Simulation summary

Compound & Symmetry & System & Functional & Remark & Result & observed \\
\hline
WTaAl10 & P312 & - & EAM (force field) & without LO-TO splitting & highest zone-center phonon 285 cm⁻¹ & - \\
MgZn2Ga2O6 & R3m & - & GGA-PBEsol & without LO-TO splitting & highest zone-center phonon 654 cm⁻¹ & - \\
Al$_{2}$In$_{5}$As$_{5}$P$_{2}$ & R3m, rhombohedral & - & GGA-PBEsol & without LO-TO splitting & highest zone-center phonon 373 cm⁻¹ & - \\
Lu$_{2}$Ac$_{2}$Te$_{5}$S & Cm, monoclinic & (010) biaxial strain, ε$_{∥}$ = -2.4%, ε$_{⊥}$ = 0 & HSE & - & calculated band gap 0.54 eV & - \\
AgSbTe & C2/m, monoclinic & - & GGA-PBEsol & - & lowest optical phonon at the zone centre (negative if imaginary) 42.33 cm⁻¹ & - \\
AlIn$_{5}$P$_{6}$ & P3m1, trigonal & - & GGA-PBEsol & - & electron effective mass 0.08 electron masses & - \\
lanthanum pyrosilicate & C2/m, monoclinic & - & r2SCAN+D3(BJ)-ATM & - & static dielectric constant 10.5 & - \\
chalcopyrite cadmium silicon diphosphide & - & - & LDA & doubtful: it includes the strain energy of another functional's geometry & formation energy -0.20 eV per atom & formation enthalpy -108.8 kJ/mol \\